Computed values

compound, symmetry, case, method, remark, result
diamond cubic Si, -, "Au–Si complex (Au(Si)–Si(i)), net spin 1 μB at charge 0 and 0 μB at charge -1, in a metastable form at charge -1", HISS, it has rearranged away from the named sites; one charge is never the lowest (negative U); such values missed their lab check, classical (Franck-Condon) emission energy for radiative hole capture at charge -1 1.41 eV
wurtzite GaN, "P63mc, no. 186", "Fe–N complex (Fe(Ga)–N(i)), net spin 4 μB at charge +2 and 3 μB at charge +1", HSE06, may be a broken-symmetry spin state; such energies were too low in their lab check, "photon energy of vertical emission on electron capture at charge +2, if radiative 1.75 eV; vertical absorption energy for exciting a valence band electron to the defect at charge +2 1.46 eV"
beta-Ga2O3, C2/m, "interstitial O, net spin 0 μB at charge 0 and 1 μB at charge -1, in a metastable form at charge 0", HISS, a lower electronic state was found; one charge is never the lowest (negative U); the host also self-traps holes; such values missed their lab check, classical (Franck-Condon) emission energy for radiative hole capture at charge -1 0.97 eV
monoclinic HfO2, "P21/c, no. 14", "Ba–F complex (Ba(Hf)–F(O)), on the O site with 3 Hf neighbours at a mean 2.08 Å, net spin 1 μB at charge -2 and 0 μB at charge -3", HISS, it has rearranged away from the named sites; one charge is never the lowest (negative U); the host also self-traps holes; such values missed their lab check, classical (Franck-Condon) emission energy for radiative hole capture at charge -3 5.36 eV
4H-SiC, "P63mc, no. 186", "S–vacancy complex (S(C)–Vac(C)), on the hexagonal site of C and the quasi-cubic site of C, net spin 0 μB at charge +2 and 1 μB at charge +1", DD-r²SCAN, such values missed their lab check, "photon energy of vertical emission on electron capture at charge +2, if radiative 1.14 eV; vertical optical transition energy for electron ionization at q = +1 2.59 eV; classical (Franck-Condon) emission energy for radiative hole capture at charge +1 0.91 eV; vertical absorption energy for exciting a valence band electron to the defect at charge +2 2.36 eV"
α-Al2O3, -, "Cu-on-Al substitution, net spin 1 μB at charge +1 and 2 μB at charge 0", r2SCAN, such energies were too low in their lab check, "photon energy of vertical emission on electron capture at charge +1, if radiative 6.20 eV; vertical absorption energy for exciting a valence band electron to the defect at charge +1 0.95 eV"
zincblende GaAs, -, "Mo-on-Ga substitution, net spin 1 μB at charge 0 and 0 μB at charge -1", r2SCAN, the spin is unsure; one charge would lose its carrier to a band; such energies were too low in their lab check, classical (Franck-Condon) emission energy for radiative hole capture at charge -1 0.95 eV
rutile SnO2, -, "Si-on-Sn substitution, net spin 1 μB at charge +1 and 0 μB at charge 0", DD-r²SCAN, such values missed their lab check, "photon energy of vertical emission on electron capture at charge +1, if radiative 1.38 eV; vertical optical transition energy for electron ionization at q = 0 3.97 eV; vertical absorption energy for exciting a valence band electron to the defect at charge +1 2.60 eV"
monoclinic ZrO2, P21/c, "interstitial C, net spin 0 μB at charge +2 and 1 μB at charge +1", DD-r²SCAN, one charge is never the lowest (negative U); such values missed their lab check, "photon energy of vertical emission on electron capture at charge +2, if radiative 0.70 eV; vertical optical transition energy for electron ionization at q = +1 3.70 eV"
cubic Y2O3, -, "Bi-on-Y substitution, on the Y site with 6 O neighbours at a mean 2.28 Å, net spin 1 μB at charge -1 and 0 μB at charge -2, in a metastable form at charge -1", HSE06, one charge is never the lowest (negative U); the host also self-traps holes; such energies were too low in their lab check, classical (Franck-Condon) emission energy for radiative hole capture at charge -2 3.30 eV; vertical absorption energy for exciting a valence band electron to the defect at charge -1 5.61 eV
ZrHfO4, "Pc, no. 7", "Ta-on-Hf substitution, net spin 0 μB at charge +1 and 1 μB at charge 0", DD-r²SCAN, the host also self-traps holes; such values missed their lab check, classical (Franck-Condon) emission energy for radiative hole capture at charge 0 4.01 eV; vertical absorption energy for exciting a valence band electron to the defect at charge +1 5.89 eV
sphalerite ZnSe, -, "Se-on-Zn antisite, net spin 1 μB at charge +1 and 0 μB at charge 0", DD-r²SCAN, such values missed their lab check, "photon energy of vertical emission on electron capture at charge +1, if radiative 1.55 eV; vertical optical transition energy for electron ionization at q = 0 2.49 eV; classical (Franck-Condon) emission energy for radiative hole capture at charge 0 0.32 eV; vertical absorption energy for exciting a valence band electron to the defect at charge +1 1.26 eV"
β-Si3N4, P63/m, "C on Si's site next to Hf on Si's site, net spin 0 μB at charge 0 and 1 μB at charge -1", DD-r²SCAN, such values missed their lab check, "photon energy of vertical emission on electron capture at charge 0, if radiative 2.18 eV; vertical optical transition energy for electron ionization at q = -1 4.11 eV; classical (Franck-Condon) emission energy for radiative hole capture at charge -1 2.84 eV; vertical absorption energy for exciting a valence band electron to the defect at charge 0 4.77 eV"
zircon-type HfSiO4, -, "Mn-on-Hf substitution, net spin 5 μB at charge +2 and 4 μB at charge +1", DD-r²SCAN, the spin is unsure; such values missed their lab check, "photon energy of vertical emission on electron capture at charge +2, if radiative 5.76 eV; vertical absorption energy for exciting a valence band electron to the defect at charge +2 2.82 eV"
hexagonal La2O3, "P-3m1, no. 164", "Ge-on-La substitution, net spin 0 μB at charge -1 and 1 μB at charge -2", HSE06, one charge is never the lowest (negative U); the host also self-traps holes; such energies were too low in their lab check, classical (Franck-Condon) emission energy for radiative hole capture at charge -2 2.81 eV
rutile TiO2, P42/mnm, "vanadium (V, which isn't a vacancy) on Ti's site, net spin 0 μB at charge +1 and 1 μB at charge 0", HISS, depends on the cell's size; the host also self-traps holes; such values missed their lab check, classical (Franck-Condon) emission energy for radiative hole capture at charge 0 0.40 eV; vertical absorption energy for exciting a valence band electron to the defect at charge +1 3.17 eV
α-quartz GeO2, P3121, "Hf on Ge's site, net spin 1 μB at charge +1 and 0 μB at charge 0", HSE06, such energies were too low in their lab check, "photon energy of vertical emission on electron capture at charge +1, if radiative 4.03 eV; vertical absorption energy for exciting a valence band electron to the defect at charge +1 1.56 eV"
α-quartz SiO2, -, "Ag-on-Si substitution, net spin 1 μB at charge -2 and 0 μB at charge -3, in a metastable form at charge -2", r2SCAN, an unsure charge correction; such energies were too low in their lab check, "photon energy of vertical emission on electron capture at charge -2, if radiative 0.16 eV; vertical optical transition energy for electron ionization at q = -3 2.82 eV; classical (Franck-Condon) emission energy for radiative hole capture at charge -3 3.79 eV; vertical absorption energy for exciting a valence band electron to the defect at charge -2 6.45 eV"
cubic InP, "F-43m, no. 216", "Ni-on-In substitution, net spin 3 μB at charge 0 and 2 μB at charge -1", DD-r²SCAN, such values missed their lab check, "photon energy of vertical emission on electron capture at charge 0, if radiative 0.94 eV; vertical optical transition energy for electron ionization at q = -1 1.28 eV; classical (Franck-Condon) emission energy for radiative hole capture at charge -1 0.20 eV; vertical absorption energy for exciting a valence band electron to the defect at charge 0 0.54 eV"
C, Fd-3m, "Au on C's site, net spin 3 μB at charge 0 and 2 μB at charge -1", DD-r²SCAN, such values missed their lab check, "photon energy of vertical emission on electron capture at charge 0, if radiative 1.76 eV; vertical optical transition energy for electron ionization at q = -1 2.12 eV; classical (Franck-Condon) emission energy for radiative hole capture at charge -1 3.46 eV; vertical absorption energy for exciting a valence band electron to the defect at charge 0 3.82 eV"
cubic ZnTe, -, "Cu-on-Zn substitution, net spin 1 μB at charge 0 and 0 μB at charge -1", r2SCAN, depends on the cell's size; such energies were too low in their lab check, "photon energy of vertical emission on electron capture at charge 0, if radiative 1.54 eV; vertical optical transition energy for electron ionization at q = -1 1.66 eV; classical (Franck-Condon) emission energy for radiative hole capture at charge -1 0.14 eV; vertical absorption energy for exciting a valence band electron to the defect at charge 0 0.26 eV"
bixbyite In2O3, Ia-3, "Au on In's site, on the In site with 6 O neighbours at a mean 2.19 Å, net spin 1 μB at charge +1 and 0 μB at charge 0, in a metastable form at charge +1", r2SCAN, one charge is never the lowest (negative U); such energies were too low in their lab check, "photon energy of vertical emission on electron capture at charge +1, if radiative 0.09 eV"